DFT results

YPdGa (Pnma, No. 62) | r²SCAN | superconducting temperature at other mu star (0.10): 1.6 K | superconducting temperature at other mu star (0.16): 0.54 K
AgPSe3F6 (C2/m, No. 12) | r2SCAN+rVV10 and r2SCAN | strongest infrared line: 806 cm-1 | strongest infrared line's intensity: 1053 km/mol | total infrared intensity: 3488 km/mol | highest polar longitudinal frequency: 868 cm-1